Simulation summary

At the HSE06 level, the neutral oxygen interstitial in Ag₁₄GaGe (Amm2) (32-atom cell) shows a near-Fermi-level density of states (DOS, window half-width ≈ 0.4 eV) of 0.228 states/eV per atom. According to PBEsol, a neutral Si-on-Ti antisite in Fe4TiSi3 (P4/mmm) (32-atom cell) has a near-Fermi-level density of states (DOS, window half-width ≈ 0.4 eV) of 0.426 states/eV per atom. According to MACE-MPA-0 (machine-learned potential), AlGaO₂Sr₆ (Fm3̄m) has a volume per atom of 27 A^3/atom. At the r2SCAN+D3(BJ) level, AlInGa4Te3S3 (Cm) shows a computed band-gap energy of 1.5 eV.